Calculated properties

[PBEsol] Pb at the Σ5 (210)[001] symmetric tilt grain boundary in bcc Mo, one solute atom per 0.89 nm² (remark: the same calculation in r2SCAN missed its lab check): segregation energy from a substitutional site in bulk Mo (negative if bound) (most stable site) = -1.40 eV
[r2SCAN] interfacial Au at coincident Mo(001)/TiN(001), 1 solute per 0.79 nm², 8:9 surface unit cell match, twist angle 45°, TiN strain -0.7% and -0.7% (remark: not checked against measurements; an idealized interface, with no sites tried inside the TiN): segregation energy from a substitutional site in bulk Mo (negative if bound) (most stable site) = -2.73 eV
[r2SCAN] Hf solute atom at a CSL interface of Mo(110) and Ru(0001), Mo-site substitution 1.2 Å from the interfacial plane, one impurity atom per 1.05 nm², supercell of 15:16 surface unit cells, 24.7° in-plane rotation, 3% and 0.9% strain applied to Ru (remark: not checked against measurements; an idealized interface, with no sites tried inside the Ru): segregation energy from a substitutional site in bulk Mo (negative if bound) = -0.28 eV
[r2SCAN] Ag-segregated Mo(110)/3C-SiC(111) coincidence interface, Si-terminated, 1 solute per 0.84 nm², 6:5 surface unit cell match, twist angle 19.5°, SiC strain 2.3% and 0.2% (remark: not checked against measurements; an idealized interface, with no sites tried inside the SiC): segregation energy from a substitutional site in bulk Mo (negative if bound) (most stable site) = -0.87 eV